With r2SCAN+rVV10, we obtain for orthorhombic HgGdRbS3 (Cmcm, no. 63) an average Bader volume of Rb of 27.8 Å³, an average Bader volume of Gd of 16.6 Å³, an average Bader volume of Hg of 22.6 Å³ and an average Bader volume of S of 31.5 Å³.

Calculations on orthorhombic In2Ag5Ba (Immm, no. 71) with r2SCAN yield an average Bader volume of Ba of 28.0 Å³, an average Bader volume of Ag of 22.9 Å³ and an average Bader volume of In of 24.0 Å³.

Calculations on monoclinic Sn4SiSe6 (Cc, no. 9) with r2SCAN+rVV10 yield an average Bader volume of Sn of 27.9 Å³, an average Bader volume of Si of 8.2 Å³ and an average Bader volume of Se of 35.0 Å³.

Calculations on orthorhombic GaAg2Mg2 (Cmc21, no. 36) with r2SCAN yield an average Bader volume of Mg of 6.7 Å³, an average Bader volume of Ag of 26.9 Å³ and an average Bader volume of Ga of 23.9 Å³.

With r2SCAN+rVV10, we obtain for monoclinic IrPt2Te6 (C2/m, no. 12) an average Bader volume of Pt of 20.5 Å³, an average Bader volume of Ir of 20.1 Å³ and an average Bader volume of Te of 30.0 Å³.

Calculations on tetragonal AgPd4Ca5 (P4/mmm, no. 123) with r2SCAN yield an average Bader volume of Ca of 13.8 Å³, an average Bader volume of Pd of 30.1 Å³ and an average Bader volume of Ag of 32.6 Å³.

With r2SCAN+rVV10, we obtain for monoclinic EuK2SiSe5 (P21/c, no. 14) an average Bader volume of K of 22.0 Å³, an average Bader volume of Eu of 20.4 Å³, an average Bader volume of Si of 8.3 Å³ and an average Bader volume of Se of 35.6 Å³.

Calculations on orthorhombic AuYCaSi3 (Fmmm, no. 69) with r2SCAN yield an average Bader volume of Ca of 13.4 Å³, an average Bader volume of Y of 16.2 Å³, an average Bader volume of Au of 28.8 Å³ and an average Bader volume of Si of 21.2 Å³.